Simulation summary

When bis(cyclopentadienyl)cobalt adsorbed on a full inhibitor layer of acetic acid (bound by AcOH + OH* → C2H3O2* + H2O; 0.7 per nm²) on methylated amorphous SiO₂ with 2.8 × 10¹⁴ Si-CH₃/cm² and 1.4 × 10¹⁴ OH/cm² (SiOCH model) (1.45 nm² cell) is calculated with transition-state theory on r2SCAN+rVV10 (remark: not checked against measurements; one patch of a glass that a learned potential made; the slab may have a lower form; with estimated vibrations), the Arrhenius activation energy of molecular desorption (250 °C) is 0.48 eV, the log10 of the prefactor of molecular desorption in s⁻¹ (250 °C) is 16.2, the log10 of the rate constant of molecular desorption in s⁻¹ (150 °C) is 10.5, the log10 of the rate constant of molecular desorption in s⁻¹ (250 °C) is 11.6 and the log10 of the rate constant of molecular desorption in s⁻¹ (350 °C) is 12.3.